Calculated properties

When the ligand transfer F* + SiCl2(CH3)2 → Cl* + SiFCl(CH3)2, which hands Cl to a top Hf atom (originally bonded to 6 F) on HfF4(100) (1.52 nm² cell) is calculated with ωB97M-V//r2SCAN+rVV10 (remark: r2SCAN+rVV10 missed its lab check on barriers; a more strongly bound state lies off this path), the highest overall barrier between any state and a later state, with the desorption step counted is 1.02 eV.
We ran r2SCAN+rVV10 on the ligand transfer F* + Ga(NMe2)3 → NMe2* + GaF(NMe2)2, which hands NMe2 to a top Zn atom (originally bonded to 4 F and 1 O) on fluorinated wurtzite ZnO(10-10) with 11.9 F/nm² (1.34 nm² cell) (remark: this method missed its lab check on barriers; a higher saddle may lie on the way; a more strongly bound state lies off this path; the path was followed in a higher electronic state; the surface is metastable, as it has a lower form) and found that its highest overall barrier between any state and a later state, with the desorption step counted is 1.77 eV.
When outward diffusion of H at the Ru(10-11) surface (the most weakly bound atom of an adsorbed layer of 10.6 H atoms/nm² (7 per cell), with the others left on the surface, from its most stable site up to 2.15 Å deep to that on the surface) is calculated with RPBE on rescaled rev-vdW-DF2 geometries (remark: not checked against measurements; the saddle leads to a state with another adatom moved), the overall activation energy (no ZPE) is 0.24 eV.
When the reaction Si-H* + Ta(OEt)5 → Si-Ta(OEt)4* + EtOH (ligand exchange on a hydrogen-ended surface) on H-saturated Si(100)-2×1 (two H per dimer, one on each Si) (1.18 nm² cell) is calculated with HSE06-D3(BJ)//r2SCAN+rVV10 with a ωB97M-V cluster correction (remark: not checked against measurements), the overall barrier height including desorption, max(Ej − Ei) over all states i and later states j is 1.22 eV.
When the etch step *Zr + *OH + HI(g) → *Zr-I + H2O(g) (HI turning OH into H2O) on hydroxylated monoclinic ZrO2(-111), with 2.3 terminal OH, 2.3 bridging OH and 2.3 H2O per nm² (1.33 nm² cell) is calculated with RPBE//r2SCAN+rVV10 (remark: not checked against measurements; no saddle was found), the maximum energy increase from any state to any later state along the reaction path, counting desorption is 0.40 eV.
We ran rev-vdW-DF2 on H diffusion toward the bulk at the Ti(0001) surface (1.9 H atoms/nm², from its most stable site up to 2.15 Å deep to that 2.15 to 4.3 Å deep) (remark: this method missed its lab check; magnetic, but relaxed without spin) and found that its overall activation energy (no ZPE) is 0.44 eV, its change in the energy barrier on including zero-point energy is -0.01 eV and its prefactor of the rate constant at 300 °C is 9.9e+12 s⁻¹.
When the reaction O-H* + Ta(NtBu)(NEt2)3 → O-Ta(NtBu)(NEt2)2* + HNEt2 (first ligand exchange) on amorphous Ta2O5 with 4.7 OH per nm² (1.27 nm² cell) is calculated with ωB97M-V//r2SCAN+rVV10 (remark: r2SCAN+rVV10 missed its lab check on barriers; no saddle was found; one patch of a glass that a learned potential made; the barrier from the intact adsorbed state is unknown), the energetic span δE, max(Ej − Ei) with state j after state i, desorption included is 0.89 eV.
We ran HSE06-D3(BJ)//r2SCAN+rVV10 on the reaction O-H* + Ge(OMe)4 → O-Ge(OMe)3* + MeOH (first ligand exchange) on hydroxylated α-Al2O3(0001), with 15.3 bridging OH per nm² (1.37 nm² cell) (remark: r2SCAN+rVV10 missed its lab check on barriers; a higher saddle may lie on the way; no saddle was found) and found that its overall barrier height including desorption, max(Ej − Ei) over all states i and later states j is 0.71 eV.
When H out-diffusion at the Si/Ti-terminated C54-TiSi2(131) surface (axes a < b < c, 1.4 H atoms/nm², from its most stable site up to 2.15 Å deep to that on the surface) is calculated with rev-vdW-DF2 (remark: not checked against measurements), the overall activation energy (no ZPE) is 0.19 eV, the change in the energy barrier on including zero-point energy is -0.06 eV and the prefactor of the rate constant at 300 °C is 1.1e+13 s⁻¹.
When inward O diffusion at stepped Ir(211) (the most weakly bound atom of an adsorbed layer of 5.5 O atoms/nm² (4 per cell), with the others left on the surface, from its most stable site on the surface to that up to 2.15 Å deep) is calculated with BEEF-vdW on rescaled rev-vdW-DF2 geometries (remark: not checked against measurements; the highest saddle may be that of a move along the surface; the saddle leads to a state with a displaced host atom), the overall activation energy (no ZPE) is 2.03 eV.
We ran BEEF-vdW on rescaled rev-vdW-DF2 geometries on O in-diffusion at Al/Rh-terminated RhAl(110) (1.3 O atoms/nm², from its most stable site up to 2.15 Å deep to that 2.15 to 4.3 Å deep) (remark: not checked against measurements) and found that its overall activation energy (no ZPE) is 0.38 eV.
When the reaction O-Ga(NMe2)2* + H → O-Ga(NMe2)(NMeCH2)* + H2 (hydrogen abstraction by a radical; following O-H* + Ga(NMe2)3 → O-Ga(NMe2)2* + HNMe2; the grafted Ga is bonded to one O and one OH of the surface) on hydroxylated (101) surface of α-cristobalite SiO2, 4.9 OH nm⁻², all single silanols (1.63 nm² cell) is calculated with HSE06-D3(BJ)//r2SCAN+rVV10 (remark: not checked against measurements; includes a rearrangement after desorption), the energetic span δE, max(Ej − Ei) with state j after state i, desorption included is 0.10 eV.
When the etch step (*N)2(*NH)SiF + HF(g) + H2O(g) → (*N)(*NH)SiF2 + *NH + H2O(g) (HF breaking the Si-N back bond (to *N), with H2O as the proton's relay) on β-Si3N4(0001) with 6.0 NH2 and 6.0 NH per nm² (1.50 nm² cell) is calculated with ωB97M-V//r2SCAN+rVV10 (remark: r2SCAN+rVV10 missed its lab check on barriers; a barrierless path may exist; a better way to the gas may need less; a higher saddle may lie on the way; the saddle covers only a later part of the step), the highest overall barrier between any state and a later state, with the desorption step counted is 1.34 eV.
We ran rev-vdW-DF2//r2SCAN+rVV10 on the reaction O-H* + Zr(NMe2)4 → O-Zr(NMe2)3* + HNMe2 (first ligand exchange) on a-InGaZnO4 slab with a surface OH concentration of 6.9 per nm² (1.16 nm² cell) (remark: r2SCAN+rVV10 missed its lab check on barriers; no saddle was found; one patch of a glass that a learned potential made; the barrier from the intact adsorbed state is unknown; the path ends above the lowest product, and the step's own rise may be far lower) and found that its overall barrier height including desorption, max(Ej − Ei) over all states i and later states j is 1.01 eV.
When H in-diffusion at Si/Ti-terminated Ti5Si3(0001) (2.1 H atoms/nm², from its most stable site up to 2.15 Å deep to that 2.15 to 4.3 Å deep) is calculated with RPBE on rescaled rev-vdW-DF2 geometries (remark: not checked against measurements), the overall activation energy (no ZPE) is 0.33 eV.